fluorite-type PtAl2 [Fm-3m], Cr substituting for Al, 1 in 16 by HSE06 → electronic density of states near the Fermi level (within about 0.4 eV) 0.332 states/eV per atom, spin polarization near the Fermi level 2.01 %, net μ_spin per cell 3.747 μ_B, max. atomic spin moment m_s 3.756 μ_B
A15 Ti3Pt, tantalum substitutional on titanium, 1 of 24 replaced by optB88-vdW → electronic density of states near the Fermi level (within about 0.4 eV) 1.191 states/eV per atom
C54 TiSi2 [Fddd], Ca substituting for Ti, 1 in 12 by HSE03 → electronic density of states near the Fermi level (within about 0.4 eV) 0.338 states/eV per atom
tetragonal HfZr2NbN4 [P4/mmm], sodium substitutional on zirconium, 1 of 8 replaced by r2SCAN → electronic density of states near the Fermi level (within about 0.4 eV) 0.317 states/eV per atom
Ca2MgAg3Al4 [C222] by SG4 → electronic density of states near the Fermi level (within about 0.4 eV) 0.498 states/eV per atom
monoclinic CuSn2Sb3 [Cc], germanium substitutional on tin (site 2 of 2), 1 of 12 replaced by r2SCAN → electronic density of states near the Fermi level (within about 0.4 eV) 0.125 states/eV per atom
D019 MoCo3, indium substitutional on molybdenum, 1 of 6 replaced by PBEsol → electronic density of states near the Fermi level (within about 0.4 eV) 1.063 states/eV per atom, net μ_spin per cell 0.000 μ_B, max. atomic spin moment m_s 0.000 μ_B
Ta3MoS6Se2 [Imm2], neutral Ta vacancy (next to 4 S and 2 Se), 24-atom cell by rVV10 → electronic density of states near the Fermi level (within about 0.4 eV) 0.642 states/eV per atom
cubic MgPd2Ga [Fm-3m] by optPBE-vdW → electronic density of states near the Fermi level (within about 0.4 eV) 0.404 states/eV per atom
La5Ni5Cu2 [C2/m] by r2SCAN+SOC → electronic density of states near the Fermi level (within about 0.4 eV) 0.668 states/eV per atom
tetragonal MgLa2Pd2 [P4/mbm] by HSE06 → electronic density of states near the Fermi level (within about 0.4 eV) 0.572 states/eV per atom
Mg2Cu3Zn [P63/mmc] by PBEsol → electronic density of states near the Fermi level (within about 0.4 eV) 0.344 states/eV per atom
tetragonal Ca2Zn7Al [P-4m2] by PBEsol → electronic density of states near the Fermi level (within about 0.4 eV) 0.438 states/eV per atom
tetragonal MgRu2Ge2 [I4/mmm], lithium substitutional on magnesium, 1 of 5 replaced by r2SCAN+rVV10 → electronic density of states near the Fermi level (within about 0.4 eV) 0.446 states/eV per atom
Mn5Ni [P-62m], Al substituting for Ni, 25% Al by PBEsol → electronic density of states near the Fermi level (within about 0.4 eV) 1.214 states/eV per atom
ScPdSi [P31m], neutral Sc interstitial, 27-atom cell by r2SCAN → electronic density of states near the Fermi level (within about 0.4 eV) 0.413 states/eV per atom